Calculated properties

At the GGA-PBE level, ordered Hf₀.₅Zr₀.₅Si(010) surface in Pmc2₁ (5.3 Å thick layer) shows an average nearest-neighbour interatomic distance of 2.566 angstrom, a slab thickness between the outermost nuclei of 4.218 angstrom and a separation of the closest pair of atoms of 2.425 angstrom.

According to HSE06@PBE, AgPS₃(010) surface in C2/m (13.5 Å thick layer) has an electron affinity of 3.6 eV.

According to vdW-DF-cx, a sheet of HfTiN2Cl2 in P21/m (1 layer) has an IP of 6.4 eV.

At the r²SCAN level, a neutral As-on-In antisite in InGaAlAs3 in P3m1 (24-atom cell, from the pure elements) (remark: doubtful: it includes the strain energy of another functional's geometry) shows a formation energy E_f of 1.9 eV.

At the GGA-PBE level, a (001) film of Co (about 9 Å thick, with Ru for the outermost Co) shows a near-Fermi-level density of states (DOS, window half-width ≈ 0.2 eV) of 1.394 states/eV per atom, a spin polarization near E_F of -33.07 % and a max. atomic spin moment m_s of 1.707 Bohr magnetons.

According to GGA-PBEsol, a neutral vacancy on the aluminum sublattice in Cu₆AlSn in Pmm2 (32-atom simulation cell, with respect to the elemental phases) has a formation energy E_f of 2.4 eV.

At the DFT-LDA level, Fe substituting for Mo in MoNbTe4 in P-6m2 (1 in 4) shows a near-Fermi-level density of states (DOS, window half-width ≈ 0.4 eV) of 0.614 states/eV per atom, a spin polarization near E_F of 11.30 %, a cell spin magnetic moment of 1.525 Bohr magnetons and a max. atomic spin moment m_s of 1.949 Bohr magnetons.

At the GGA-PBEsol level, MnGaGe(100) surface in P4/nmm (3.9 Å thick layer) shows a near-Fermi-level density of states (DOS, window half-width ≈ 0.2 eV) of 0.644 states/eV per atom, a spin polarization near E_F of -33.72 % and a max. atomic spin moment m_s of 3.275 Bohr magnetons.